AuFeSc2C [P4/mmm, tetragonal], at a pressure of 4 GPa / r²SCAN (remark: without LO-TO splitting) / highest zone-center phonon 851 cm-1
YSr2Ba [P4/mmm, tetragonal] / MACE-MPA-0 (machine-learned potential) (remark: without LO-TO splitting) / highest zone-center phonon 109 cm-1
Cu2CaGeTe4 [I-42m], -2.4% biaxial strain in the (100) plane / GGA-PBEsol (remark: without LO-TO splitting) / highest zone-center phonon 228 cm-1
NiHf5 [P4/mmm, tetragonal], in the unit cell of Hf5Pd / GGA-PBEsol (remark: without LO-TO splitting) / highest zone-center phonon 137 cm-1
Si3C2 [Cm], -0.8% biaxial strain in the (001) plane / GGA-PBEsol (remark: without LO-TO splitting) / highest zone-center phonon 991 cm-1
MoW3S4Te4 [P3m1, trigonal], -1% (0001) biaxial strain / PET-OMAD-S+D3(BJ) (machine-learned potential) (remark: without LO-TO splitting) / highest zone-center phonon 422 cm-1
SnGaAg2Sr [I4mm, tetragonal] / SevenNet-0 (machine-learned potential) (remark: without LO-TO splitting) / highest zone-center phonon 155 cm-1
RbAsH2 [Imm2, orthorhombic] / DFT-LDA (remark: without LO-TO splitting) / highest zone-center phonon 2017 cm-1